crystal & space group & system & functional & result \\
\hline
rhombohedral SbNi2GaO6 & No. 146 & - & MACE-MPA-0 (machine-learned potential) & modulus of rigidity (Hill average) 82.02 GPa; E_VRH 214.5 GPa; C11 310.2 GPa; C12 136.2 GPa; C13 121.0 GPa; C33 296.3 GPa \\
V5Ru4Pt & P4/mmm & on the lattice of V5Ru4Co & DFT-PBEsol & DOS within ~0.2 eV of EF 1.589 states/eV per atom; spin polarization near EF 13.30 %; maximum local spin moment 0.367 μ_B \\